Calculations on substitutional Hf on the Sc site in ScGeTaO6 (P4_2nm) (1 in every 4 substituted) with SCAN+rVV10 yield a calculated largest gap near E_F of 2.674 eV and a calculated energy gap between occupied and unoccupied states of 0.000 eV.
Calculations on Rb4CdCl6 (R-3c) with HSE06 hybrid DFT yield a calculated largest gap near E_F of 5.341 eV and a calculated energy gap between occupied and unoccupied states of 5.341 eV.